Simulation summary

According to SOGGA, orthorhombic Au5FeMnPt [Pmm2, no. 25] has a computed energy band gap of 0.0 eV.
According to MACE-MPA-0 (machine-learned potential), cubic CeNi [Pm-3m, no. 221] has a volume per atom of 20 A^3/atom.